DFT results

Ta(CH3)2(NH)Cl* dissociation into Ta(CH3)(NH)Cl* + CH3* on the nitrogen-terminated (10-11) surface of ε-TaN
functional: rev-vdW-DF2
Ta-C separation at the saddle point for the dissociating bond: 3.30 Å
rigid-slab imaginary frequency at the first-order saddle point, given as a positive number: 149 1/cm
net charge on the adsorbate at the saddle point (Bader partitioning): -0.76 e
ΔZPE‡ (forward): -0.05 eV